Formula, Symmetry, Case, Functional, Remark, Result
MoSi2, I4/mmm, "vacancy-mediated osmium diffusion, Mo-site substitutional–vacancy pair, vacancy also on the Mo site", DFT-r2SCAN, -, Bader charge of Os (in the lowest state) -1.21 e; magnetic moment of Os (in the lowest state) 0 μB; relaxation volume (in the lowest state) -5.2 Å³; shortest Os-Si distance (in the lowest state) 2.60 Å; shortest Os-Mo distance (in the lowest state) 3.17 Å
Pd2Si, P-62m, "Cr migration by the vacancy mechanism, on Pd's site, paired with a vacancy of Pd", DFT-r2SCAN, not checked against measurements; activation energies built on it missed their lab check, migration barrier (within the (001) plane) 1.06 eV; upper bound on the migration barrier (in all three dimensions) 1.28 eV; top of the highest hop in which the guest moves (above the lowest guest-vacancy pair) 0.93 eV
CdTe, -, "V_Te-Na_Cd, charge +1, atom: Cd with 3 Te at 2.76 Å, 3.6 Å from the defect", HSE06 ΔSCF on r²SCAN geometries, "such values missed their lab check, which had only other elements", core-level Cd 3d binding-energy shift (relative to the perfect crystal) 0.80 eV
low-density a-InGaZnO4 model with ρ = 4.75 g·cm⁻³, -, "O atom (neighbours Zn at 1.88 Å (which has 3 O), Zn at 1.95 Å (4 O), In at 2.10 Å (3 O); 4.09 Å from the defect) at an O vacancy holding one H (charge 0; as H on metal; the missing O was bonded to 2 In and 1 Zn; nearest metals In at 2.1 Å, Zn at 2.2 Å, In at 2.4 Å, Ga at 3.1 Å and Ga at 3.8 Å)", HSE06 on r²SCAN geometries, a learned potential made the glass; it may ionize in a larger cell; this form is never the stable one in HSE06, net s spin on the atom (in its PAW sphere) 0.011 electrons; net p spin on the atom (in its PAW sphere) 0.072 electrons
"hydroxylated anatase TiO2(001), with 4.7 terminal OH per nm²", -, "C atom (in C4H9O; bonded to O and 3 C) of the adsorbed product of the step OH* + tBuOH → OtBu* + H2O, coverage 0.78 per nm²", r²SCAN on r²SCAN+rVV10 geometries, the real surface's full reconstruction is left out; the product may have lower forms, "Bader charge of C (ground state) 0.47 e; Bader charge of C (with the core hole, counting its charge) -0.57 e; adsorbate's gain of Bader electrons with the core hole (which overstates the charge transfer) 0.21"
beta-Ga2O3, C2/m, "N_O-Li_Ga, charge +3, at a 4-fold site of Ga and a 3-fold site of O, C1 symmetry, local vibrational mode: the highest of 3, mainly a stretch of O-N", DFT-r2SCAN, -, share of the mode's kinetic energy (on the defect's N) 0.57; share of the mode's kinetic energy (on an O 1.23 Å from the defect's N) 0.41
"GaN(10-10):NH2,H (one NH2 per top Ga, one H per top N) + 8.1 HCl nm⁻²", -, 0.99 nm² surface cell, r²SCAN+rVV10, -, mean Bader charge before the modification (surface Ga bonded to 1 Cl of the added atoms) 1.69 e; mean Bader charge after the modification (surface Ga bonded to 1 Cl of the added atoms) 1.67 e; mean length of the intact back bonds to N before the modification (surface Ga bonded to 1 Cl of the added atoms) 1.954 Å; mean length of the intact back bonds to N after the modification (surface Ga bonded to 1 Cl of the added atoms) 1.932 Å
gaseous Cu(OiPr), -, name: isopropoxocopper, G0W0@ωB97X-D3(BJ)//ωB97X-D3(BJ), not checked against measurements, "binding energy of occupied level 13 (counted from the highest, with levels of like energy grouped) 15.5 eV; binding energy of occupied level 14 (counted from the highest, with levels of like energy grouped) 18.5 eV; binding energy of occupied level 15 (counted from the highest, with levels of like energy grouped) 22.1 eV; binding energy of occupied level 16 (counted from the highest, with levels of like energy grouped) 23.7 eV; binding energy of occupied level 17 (counted from the highest, with levels of like energy grouped) 28.9 eV"
amorphous gallium zinc oxide with an atomic Ga:Zn ratio of 1:2, -, "Ga atom (neighbours O at 1.82, 1.83 and 1.86 Å; nearest metal Zn at 2.98 Å; 1.74 Å from the defect) with the most spin in its sphere at an O vacancy (charge +1; the missing O was bonded to 3 Ga and 1 Zn; nearest metals Ga at 1.7 Å, Ga at 1.9 Å, Ga at 2.3 Å, Zn at 2.4 Å and Ga at 3.1 Å)", LAK on r²SCAN geometries, not checked against measurements; a learned potential made the glass; the isotropic part lacks core polarization; this form is never the stable one in HSE06, isotropic ⁶⁹Ga hyperfine coupling 788 MHz; principal ⁶⁹Ga hyperfine value (smallest in size) 730 MHz; principal ⁶⁹Ga hyperfine value (middle in size) 732 MHz; principal ⁶⁹Ga hyperfine value (largest in size) 902 MHz
breaking of the Ge-H bond of GeH3-H by OH⁻ ions accompanied by N(CH3)4⁺ in aqueous solution, -, "with 3 extra water molecules treated explicitly, 1 mol L⁻¹ preassembled etchant, via an associative pathway", LC-ωPBE-D3(BJ)/SMD//B3LYP-D4, "this method missed its lab check; no saddle was found, so a constrained structure stands in for it", "Gibbs energy of the second transition state relative to the separated reactants (Ge-H breaks, 25 °C) 119.6 kJ/mol"
Si–Si bond breaking by F⁻ attack on SiF3-SiH2SiH3 in water (cluster model for Si), -, "explicit solvation by 3 further H2O, 1 mol dm⁻³ etchant, by an associative mechanism", r²SCAN-D4/SMD//B3LYP-D4, this method missed its lab check, "Gibbs energy barrier at 25 °C (largest rise from the reactants or any minimum reached first) 62.3 kJ/mol; log10 of the Eyring rate per bond in s⁻¹ (25 °C, 1 mol/L of etchant) 1.9"
"Ta_Ga-substituted α-Ga2O3 (R-3c) at an Ta fraction of 1.56% on the Ga site, 6.5×10²⁰ cm⁻³", -, "q = 0 dopants in a periodic supercell, undoped-host r2SCAN lattice parameters, 1 site symmetry, scalar-relativistic", LAK on r²SCAN geometries, "not checked against measurements; another form is close in energy, and other methods may prefer it; one dopant per cell can't show mixed charge states", number of free electrons per dopant 1
MgO, -, "N_O-N_O, most favourable atomic arrangement for each defect charge", DFT-HSE06, the supercell may bias an open shell's anisotropy; not checked against measurements, transition level above the valence band top at a hydrostatic volume change of -1.5% (+3/+2) 1.237 eV; transition level above the valence band top at a hydrostatic volume change of +1.5% (+3/+2) 1.467 eV; transition level above the valence band top at -2% biaxial strain in the (001) plane in the most favourable orientation (+3/+2) 1.070 eV; transition level above the valence band top at +2% biaxial strain in the (001) plane in the most favourable orientation (+3/+2) 1.467 eV; transition level above the valence band top at -1% strain under uniaxial stress along [110] in the most favourable orientation (+3/+2) 1.209 eV; transition level above the valence band top at +1% strain under uniaxial stress along [110] in the most favourable orientation (+3/+2) 1.279 eV
wurtzite-type GaN with neodymium substituted on 25% of the cation sites, -, "zero external stress, single Ga36Nd12N48 SQS cell, concerted ferroelectric switching via layered hexagonal geometry", r²SCAN+rVV10, -, mean travel of the anions relative to the cations 1.251 Å; effective charge of an anion over its travel -2.98 e
interstitial H near the a-HfO2/a-SiO2 interface, -, "depth of 1.8 Å in amorphous HfO2 from interface 1, 1 O neighbor(s) in charge state +1, 2 Hf neighbor(s) in charge state -1", DFT-HSE06, "one site in one model; a metastable level; the H stays a proton, with its electrons on the stack's own atoms; not converged with the cell's size; its depth differs with its charge; this method missed its lab check; includes rebonding", vertical level above valence band of amorphous HfO2 (charge 0 to +1) 3.07 eV; relaxation energy after the vertical transition (charge 0 to +1) 1.82 eV; mass-weighted displacement ΔQ between the charge states (+1/0) 19.6 amu^½ Å
parallel bilayer of CdI2-type ZnI2 midway between AbC AbC and AbC BcA stacking, -, "stacking listed bottom to top, anions in uppercase", HSE06-D3(BJ) on r²SCAN+rVV10 geometries, "not checked against measurements; sensitive to the layer spacing, which this method didn't relax", energy relative to AbC AbC stacking 22.59 meV per unit cell